Computed values

We ran LAK on r²SCAN geometries on an O atom (neighbours Zn at 2.05 Å (which has 4 O), In at 2.11 Å (4 O), Zn at 2.14 Å (5 O), Zn at 2.14 Å (5 O); 2.36 Å from the defect) at an O vacancy with one H 4.6 Å away (charge -1; as H on metal; the missing O was bonded to 3 In and 1 Zn; the metals nearest to the vacant site are In at 1.7 Å, In at 2.3 Å, In at 2.5 Å, In at 2.5 Å and Zn at 3.5 Å) in amorphous In-Zn oxide (In:Zn = 1:1) (remark: such values missed their lab check; a learned potential made the glass; it may ionize in a larger cell; metals trap two of the electrons, and in HSE06 such forms are almost never as stable as charge +1) and found that its quadrupole coupling C_Q of ¹⁷O is -3.12 MHz and its field-gradient asymmetry η is 0.75.
When an O atom (bonded to 1 In, 1 Ga and 1 Zn; 2.89 Å from the defect) at an O vacancy holding one H (charge -1; as H on metal; the missing O was bonded to 2 Ga and 1 Zn; nearest metals Ga at 1.4 Å, Ga at 2.1 Å, Zn at 2.6 Å, Ga at 2.9 Å and Ga at 3.1 Å) in amorphous 1:2:1 indium-gallium-zinc oxide is calculated with HSE06 on r²SCAN geometries (remark: such values missed their lab check; a learned potential made the glass; it may ionize in a larger cell; metals trap two of the electrons, and in HSE06 such forms are almost never as stable as charge +1), the quadrupole coupling C_Q of ¹⁷O is 5.61 MHz.
We ran HSE06 on r²SCAN geometries on an O atom (bonded to 2 Ga and 2 Zn; 2.68 Å from the defect) at an O vacancy (charge 0; the missing O was bonded to 1 In and 2 Ga; nearest metals Ga at 1.6 Å, In at 1.7 Å, Ga at 2.2 Å, Zn at 2.9 Å and In at 3.1 Å) in amorphous 2:3:1 indium-gallium-zinc oxide (remark: such values missed their lab check; a learned potential made the glass) and found that its quadrupole coupling C_Q of ¹⁷O is 2.95 MHz.
We ran LAK on r²SCAN geometries on an O atom (bonded to 1 In and 3 Zn; 3.09 Å from the defect) at an O vacancy (charge 0; the missing O was bonded to 1 In, 1 Ga and 2 Zn; nearest metals Ga at 1.4 Å, Zn at 1.6 Å, Zn at 1.7 Å, In at 2.7 Å and Zn at 3.3 Å) in amorphous In-Ga-Zn oxide (In:Ga:Zn = 5:1:6) (remark: such values missed their lab check; a learned potential made the glass) and found that its quadrupole coupling C_Q of ¹⁷O is -1.82 MHz.
When an O atom (bonded to 2 Ga and 1 Zn; 3.41 Å from the defect) at interstitial H (charge +1; as a hydroxyl; nearest metals Ga at 2.3 Å, Ga at 2.6 Å, Ga at 2.7 Å, Ga at 3.1 Å and Ga at 3.3 Å) in Ga-Zn-O in the amorphous phase (Ga:Zn at. ratio 2:1) is calculated with DFT (r2SCAN) (remark: such values missed their lab check; a learned potential made the glass; includes a lasting rearrangement of the glass), the quadrupole coupling C_Q of ¹⁷O is 5.71 MHz and the field-gradient asymmetry η is 0.75.
When an O atom (bonded to 1 In, 1 Ga and 1 Zn at 1.82 to 2.21 Å) in amorphous 3:1:1 indium-gallium-zinc oxide (non-defective cell, melt-quench realization 7) is calculated with HSE06 on r²SCAN geometries (remark: such values missed their lab check; a learned potential made the glass), the quadrupole coupling C_Q of ¹⁷O is -4.70 MHz.
When an O atom (bonded to 1 In and 2 Ga; 3.44 Å from the defect) at interstitial H (charge +1; as a hydroxyl; nearest metals Ga at 2.5 Å, Ga at 2.6 Å, In at 2.8 Å, Ga at 2.8 Å and In at 2.9 Å) in amorphous In-Ga oxide (In:Ga = 1:5) is calculated with DFT (r2SCAN) (remark: such values missed their lab check; a learned potential made the glass), the quadrupole coupling C_Q of ¹⁷O is 4.60 MHz and the field-gradient asymmetry η is 0.42.
When an O atom (bonded to 1 Ga and 2 Zn at 1.81 to 1.94 Å) in amorphous 1:1:2 indium-gallium-zinc oxide (non-defective cell, melt-quench realization 7) is calculated with HSE06 on r²SCAN geometries (remark: such values missed their lab check; a learned potential made the glass), the quadrupole coupling C_Q of ¹⁷O is 5.01 MHz.
We ran HSE06 on r²SCAN geometries on an O atom (bonded to 2 Ga and 1 Zn; 3.57 Å from the defect) at interstitial H (charge -1; as H on metal; nearest metals Zn at 1.6 Å, Zn at 1.8 Å, Zn at 2.6 Å, Ga at 2.9 Å and Ga at 3.4 Å) in amorphous In-Ga-Zn oxide (In:Ga:Zn = 1:3:6) (remark: such values missed their lab check; a learned potential made the glass; usually not the lowest form at this charge; includes a lasting rearrangement of the glass) and found that its quadrupole coupling C_Q of ¹⁷O is 5.69 MHz.
We ran LAK on r²SCAN geometries on an O atom (bonded to 3 In and 1 Zn; 3.34 Å from the defect) at interstitial H (charge -1; as a hydroxyl; nearest metals In at 2.6 Å, In at 2.8 Å, In at 2.8 Å, In at 2.8 Å and In at 3.2 Å) in In-Zn-O in the amorphous phase (In:Zn at. ratio 2:1) (remark: such values missed their lab check; a learned potential made the glass; it may ionize in a larger cell; metals trap two of the electrons, and in HSE06 such forms are almost never as stable as charge +1; includes a lasting rearrangement of the glass) and found that its quadrupole coupling C_Q of ¹⁷O is -1.87 MHz.
We ran HSE06 on r²SCAN geometries on an O atom (bonded to 1 In and 2 Ga; 3.86 Å from the defect) at interstitial H (charge +1; as a hydroxyl; nearest metals Zn at 2.3 Å, Ga at 2.4 Å, Zn at 2.5 Å, Ga at 2.6 Å and Zn at 3.1 Å) in amorphous 1:1:4 indium-gallium-zinc oxide (remark: such values missed their lab check; a learned potential made the glass; includes a lasting rearrangement of the glass) and found that its quadrupole coupling C_Q of ¹⁷O is 4.82 MHz.
When an O atom (bonded to 4 Zn; 2.68 Å from the defect) at interstitial H (charge +1; as a hydroxyl; nearest metals Zn at 2.3 Å, Zn at 2.5 Å, Ga at 2.6 Å, Zn at 2.8 Å and Zn at 2.9 Å) in amorphous Ga-Zn oxide (Ga:Zn = 1:2) is calculated with HSE06 on r²SCAN geometries (remark: such values missed their lab check; a learned potential made the glass), the quadrupole coupling C_Q of ¹⁷O is -1.96 MHz.
When an O atom (bonded to 3 Ga; 2.67 Å from the defect) at an O vacancy holding one H (charge +1; as H on metal; the missing O was bonded to 3 Ga; nearest metals Ga at 1.7 Å, Ga at 2.1 Å, Ga at 2.3 Å, Ga at 3.3 Å and Ga at 3.3 Å) in a-Ga2O3 is calculated with LAK on r²SCAN geometries (remark: such values missed their lab check; a learned potential made the glass), the quadrupole coupling C_Q of ¹⁷O is 6.21 MHz.
When an O atom (bonded to 1 In, 1 Ga and 2 Zn; 3.07 Å from the defect) at interstitial H (charge -1; as a hydroxyl; nearest metals Zn at 2.5 Å, In at 2.7 Å, In at 2.8 Å, In at 3.0 Å and Zn at 3.1 Å) in amorphous 2:1:2 indium-gallium-zinc oxide is calculated with DFT (r2SCAN) (remark: such values missed their lab check; a learned potential made the glass; metals trap two of the electrons, and in HSE06 such forms are almost never as stable as charge +1; includes a lasting rearrangement of the glass), the quadrupole coupling C_Q of ¹⁷O is 2.60 MHz and the field-gradient asymmetry η is 0.82.
When an O atom (bonded to 2 Ga and 1 Zn; 3.09 Å from the defect) at an O vacancy (charge 0; the missing O was bonded to 2 In and 2 Zn; nearest metals In at 1.3 Å, Zn at 2.1 Å, In at 2.4 Å, Zn at 3.1 Å and Zn at 3.1 Å) in amorphous 2:1:3 indium-gallium-zinc oxide is calculated with LAK on r²SCAN geometries (remark: such values missed their lab check; a learned potential made the glass), the quadrupole coupling C_Q of ¹⁷O is 4.60 MHz.
When an O atom (neighbours In at 2.01 Å (which has 4 O), Zn at 2.01 Å (4 O), Zn at 2.12 Å (4 O), Zn at 2.27 Å (4 O); 2.29 Å from the defect) at an O vacancy (charge 0; the missing O was bonded to 1 In and 3 Zn; nearest metals Zn at 1.7 Å, Zn at 1.9 Å, Zn at 2.0 Å, In at 2.6 Å and Zn at 3.1 Å) in amorphous In-Zn oxide (In:Zn = 1:5) is calculated with LAK on r²SCAN geometries (remark: such values missed their lab check; a learned potential made the glass; it may ionize in a larger cell), the quadrupole coupling C_Q of ¹⁷O is -2.69 MHz and the field-gradient asymmetry η is 0.61.